Computed values

crystal & system & functional & remark & result \\
\hline
amorphous HfO$_2$ with 6.7×10¹⁴ OH/cm² & reaction O-[C3H9Si]* + HfCp(NMe2)3 → O-Hf(C5H5)(NMe2)2* + [C3H9Si]NMe2 (HfCp(NMe2)3 = (cyclopentadienyl)tris(dimethylamido)hafnium) at a full inhibitor layer of (dimethylamino)trimethylsilane (bound by SiMe3(NMe2) + H* → SiC3H9* + C2H7N; 2.5 per nm²), less one molecule per cell,, cell footprint 1.19 nm², gas pressure set to 10 Pa & transition-state theory on rev-vdW-DF2//r²SCAN+rVV10 & not checked against measurements; from a constrained structure, not a true saddle; one patch of a glass that a learned potential made; the true top may be higher; with estimated vibrations & decadic logarithm of the rate coefficient in s⁻¹ for reaction out of the adsorbed state at 250 °C -9.6 \\
Cr(CO)$_6$ adsorbed on the α-cristobalite SiO$_2$ (101) surface (4.9 single silanols nm⁻²) & coverage 0.61 × 10¹⁴ cm⁻², molecular state & ωB97M-V//r²SCAN+rVV10 & the same calculation in r2SCAN+rVV10 missed its lab check & adsorption energy, negative when adsorption is favourable -0.56 eV \\
an O vacancy in amorphous In-Zn oxide (In:Zn = 2:1) & 168-atom sample no. 8 & DD-PBE0 + transition-state theory with r²SCAN prefactors & a learned potential made the glass; not checked against measurements; the highest saddle's energy is only estimated; corrected for the glass's own relaxation & E$_a$ from an Arrhenius fit of the defect diffusivity over 100–400 °C, charge state +2 1.67 eV; lg(D$_0$ / cm² s⁻¹), charge state +2, Arrhenius fit over 100–400 °C 0.7 \\
La substituting for Hf paired with an O vacancy at the 180° domain wall on (100) in polar orthorhombic (Pca2₁) Hf$_{0.5}$Zr$_{0.5}$O$_2$ & DW with tetragonal motif retained and polar layers lined up, [001] layered cation order, net defect charge +1 e, frac. coords (0, 0, 0) and (0.25, -0.25, 0.25) in the nonpolar parent, O site (CN 3), 51 Å² of DW per defect & PBEsol on r²SCAN+rVV10 geometries & not checked against measurements; the defect changes its form as the wall passes; the defect's form is only metastable; uncorrected for its images' field, which can attract the wall & unsigned energy difference of the defect between the two domains 0.445 eV \\